Computed values

We ran r²SCAN on Cu2Hf5Pt2Zr3 (space group Cm) (at 3 GPa) and found that its atomic volume is 19 Å³/atom.
We ran r²SCAN on Mo2Ru3 (space group P3m1) and found that its computed electronic band gap is 0.0 eV.